Simulation summary

We ran harmonic transition-state theory on optB88-vdW//rev-vdW-DF2 on the reaction PH3* → PH2* + H* on Si-terminated Mo5Si3(110) (remark: the same calculation in rev-vdW-DF2 missed its lab check on barriers) and found that its log10 of the forward rate constant in s⁻¹ (200 °C) is 12.7, its log10 of the forward rate constant in s⁻¹ (300 °C) is 12.7, its log10 of the forward rate constant in s⁻¹ (400 °C) is 12.8, its log10 of the backward rate constant in s⁻¹ (300 °C, per site at unit coverages) is 3.9 and its log10 of the reaction probability per collision from the gas (300 °C) is 0.0. When a Ga atom (bonded to 5 O at 1.84 to 2.00 Å) in amorphous oxide of Ga and Zn in the atomic ratio 5:1 (defect-free, quenched sample 8) is calculated with LAK on r2SCAN geometries (remark: such values missed their lab check; a learned potential made the glass; the sign means little, as η is near 1), the quadrupole coupling C_Q of ⁷¹Ga is -9.2 MHz. We ran HSE06 on the point defect Au_i in rhombohedral ordered PbZr0.5Ti0.5O3 (R3m) and found that its distance from the Au atom to its nearest neighbour, O (charge +5) is 1.99 Å, its distance from the Au atom to its nearest neighbour, O (charge +3) is 1.99 Å, its distance from the Au atom to its nearest neighbour, O (charge +1) is 2.06 Å and its distance from the Au atom to its nearest neighbour, O (charge -1) is 2.41 Å. When N impurity at the Σ5 (310)[001] symmetric tilt grain boundary in face-centered cubic Au (most stable site, one solute atom per 0.54 nm²) is calculated with r2SCAN, the shortest N-Au distance from the solute is 2.08 Å, the Bader charge of the N solute is -0.77 e and the Voronoi volume of the N solute is 14.0 Å³. When the ligand transfer O* + MoF6 → O-MoF5* + F*, which hands F to a top In atom (originally bonded to 5 O) on bare bixbyite-type In2O3(111) (1.78 nm² cell) is calculated with transition-state theory on r2SCAN+rVV10 (remark: not checked against measurements; a higher saddle may lie on the way; the ligand ends on another atom), the log10 of the rate constant of crossing the barrier in s⁻¹ (from the adsorbed state, 150 °C) is 10.8, the log10 of the rate constant of crossing the barrier in s⁻¹ (from the adsorbed state, 250 °C) is 11.3 and the log10 of the rate constant of crossing the barrier in s⁻¹ (from the adsorbed state, 350 °C) is 11.6. When the homogeneous gas-phase protolytic reaction between Rh(OH)2Cl and H2O producing Rh(OH)3 and HCl is calculated with PW6B95-D3(BJ)//ωB97X-D3(BJ) (remark: the same calculation in ωB97M-V missed its lab check on activation energies; the saddle lies below the separated products), the activation enthalpy at 298 K (from separated reactants, singlet path) is 54.1 kJ/mol. When v_In-S_P in zinc-blende indium(III) phosphide (in its lowest form at each charge) is calculated with DD-r2SCAN, the relaxation volume (charge -1, Fermi level at the valence band top) is -13.8 Å³, the relaxation volume (charge -1, Fermi level at the conduction band bottom) is -27.8 Å³, the slope of the formation energy with tensile biaxial strain in the (001) plane (charge -1, Fermi level at the valence band top, minimum over orientations) is 41 meV/%, the slope of the formation energy with tensile biaxial strain in the (001) plane (charge -1, Fermi level at the valence band top, maximum over orientations) is 63 meV/%, the slope of the formation energy with tensile strain under uniaxial stress along [110] (charge -1, Fermi level at the valence band top, minimum over orientations) is 12 meV/% and the slope of the formation energy with tensile strain under uniaxial stress along [110] (charge -1, Fermi level at the valence band top, maximum over orientations) is 50 meV/%. When H interstitial in amorphous In-W-Zn-O (In:W:Zn = 3:1:2) (charge -1, as a hydroxyl whose O is bonded to Zn at 1.99 Å, Zn at 2.02 Å, In at 2.26 Å, with the next O 1.97 Å from H) is calculated with r2SCAN (remark: a learned potential made the glass; this method's wavenumbers just missed their lab check), the harmonic O-H stretch wavenumber is 3528 cm-1, the O-H bond length is 0.974 Å and the Bader charge of H is 0.61 e. We ran rev-vdW-DF2 on scission of surface-bound AlH(CH3)2 into surface-bound AlH(CH3) and CH3 on the Al/Ru termination of RuAl(110) (remark: this method puts whole depositions too far uphill) and found that its reaction energy (each species adsorbed separately) is -0.41 eV. We ran transition-state theory on PBEsol on an adsorbed W monomer on S-modified Cu(111) (¼ ML S) (remark: not checked against measurements; the added element's arrangement is assumed; the prefactor is assumed, and may be tenfold off) and found that its rate per path of hopping in the easiest direction (25 °C) is 8.5e-19 s⁻¹, its rate per path of hopping in the easiest direction (100 °C) is 1.7e-12 s⁻¹, its rate per path of hopping in the easiest direction (250 °C) is 2.8e-05 s⁻¹ and its rate per path of hopping in the easiest direction (400 °C) is 0.30 s⁻¹. We ran rev-vdW-DF2 on AbC BaC-stacked HfSSe on HfSe2, with HfSSe ordered Se-Hf-S from the bottom (sites lettered from the bottom, anions in capitals, strained to a common lattice) (remark: not checked against measurements) and found that its valence band maximum relative to the vacuum above is -5.623 eV and its conduction band minimum relative to the vacuum above is -5.246 eV. We ran PBEsol on HSE06 geometries on the point defect Ni_B in zinc-blende boron nitride (charge +1, spin 1, about Cs symmetry) and found that its net spin on all the B atoms is 0.08 electrons, its net spin on all the N atoms is 0.90 electrons and its net spin on all the Ni atoms is 1.03 electrons.